DFT results

formula & case & functional & remark & result \\
\hline
a-GaZnO (Ga:Zn = 5:1) & Ga atom (bonded to 5 O; 3.63 Å from the defect) at an O vacancy holding one H (charge -1; as H on metal; the missing O was bonded to 2 Ga and 1 Zn; nearest metals Ga at 1.4 Å, Ga at 1.8 Å, Zn at 2.8 Å, Ga at 3.2 Å and Ga at 3.3 Å) & HSE06 on r²SCAN geometries & such values missed their lab check; a learned potential made the glass; metals trap two of the electrons & quadrupole coupling C_Q of ⁷¹Ga 14.5 MHz \\
amorphous mixed oxide of indium, gallium and zinc in the atomic proportions 1:4:1 & Ga atom (bonded to 4 O at 1.82 to 1.88 Å) (the highest in coupling of 3 such), pristine structure from quench run 6 & DFT (r2SCAN) & such values missed their lab check; a learned potential made the glass & quadrupole coupling C_Q of ⁷¹Ga 31.6 MHz; field-gradient asymmetry η 0.46 \\